First-principles data

Calculations on Sc5Y3N8 (R-3m) with DFT (r2SCAN) yield a formation energy of -2.06 eV/atom.